Computed values

crystal & symmetry & system & method & remark & result \\
\hline
AlAg & P-6m2 & 3 + 3 superlattice & HSE06 & - & density of states within about 0.4 eV of the Fermi level 0.345 states/eV per atom \\
HfVSe$_{4}$ & P$\bar{3}$m1, #164 & m/n superlattice, m = 2, n = 2 & LDA & - & density of states within about 0.4 eV of the Fermi level 0.543 states/eV per atom; spin polarisation near the Fermi level 48.78 %; largest spin moment on one atom 1.096 μB \\
Ti$_{2}$GaC & R3m, #160 & - & SG4 & - & density of states within about 0.4 eV of the Fermi level 0.419 states/eV per atom \\
Co$_{2}$PtPdCuSi & P$\bar{4}$m2, #115 & m/n superlattice, m = 4, n = 4 & PBEsol & - & density of states within about 0.4 eV of the Fermi level 0.999 states/eV per atom; spin polarisation near the Fermi level -60.82 %; largest spin moment on one atom 1.913 μB \\
RhIn2 & P4/mmm & - & LDA & - & density of states within about 0.4 eV of the Fermi level 0.509 states/eV per atom \\
MnFeW2P4 & P-3m1 & 1 + 1 superlattice & r2SCAN & - & density of states within about 0.4 eV of the Fermi level 0.423 states/eV per atom; spin polarisation near the Fermi level -38.40 %; largest spin moment on one atom 2.612 μB \\
Y$_{2}$Ir$_{2}$Zn & Immm, #71 & - & vdW-DF-cx & - & density of states within about 0.4 eV of the Fermi level 0.519 states/eV per atom \\
ordered ZrCuSi$_{0.5}$Ge$_{0.5}$P & P$\bar{4}$m2, #115 & m/n superlattice, m = 1, n = 1 & WC & - & density of states within about 0.4 eV of the Fermi level 0.191 states/eV per atom \\
ZnCdSb2P2 & Pm & 1 + 1 superlattice & AM05 & - & density of states within about 0.4 eV of the Fermi level 0.340 states/eV per atom \\
Ta$_{2}$Rh$_{2}$Cu$_{2}$Ni$_{3}$Pt$_{3}$ & R3m, #160 & m/n superlattice, m = 1, n = 1 & WC & - & density of states within about 0.4 eV of the Fermi level 1.016 states/eV per atom \\
ordered Hf$_{0.5}$Zr$_{0.5}$NiCuAl & P$\bar{3}$m1, #164 & m/n superlattice, m = 2, n = 2 & r²SCAN+rVV10 & - & density of states within about 0.4 eV of the Fermi level 0.452 states/eV per atom \\
SrCaPd4Al2 & Pmm2 & 1 + 1 superlattice & SCAN & - & density of states within about 0.4 eV of the Fermi level 0.353 states/eV per atom \\
Mn2FeIr2CoGa2 & P-4m2 & - & HISS & doubtful: the cell's symmetry or starting geometry may have kept it from a lower structure & density of states within about 0.4 eV of the Fermi level 0.300 states/eV per atom; spin polarisation near the Fermi level -11.81 % \\
D022 NbAl3 & I4/mmm & - & WC & - & density of states within about 0.4 eV of the Fermi level 0.181 states/eV per atom \\
Ni$_{4}$CuAu & P$\bar{3}$m1, #164 & m/n superlattice, m = 1, n = 1 & r2SCAN & - & density of states within about 0.4 eV of the Fermi level 0.873 states/eV per atom; spin polarisation near the Fermi level -65.54 %; largest spin moment on one atom 0.827 μB \\
NbCrN & P4/nmm & - & r2SCAN & - & density of states within about 0.4 eV of the Fermi level 0.363 states/eV per atom \\